Calculated properties

* BiGeTe2 [R-3m]: HISS V/N 29.1 Å3/atom
* ScGa3InN5 [Imm2]: DFT-r2SCAN V/N 10.5 Å3/atom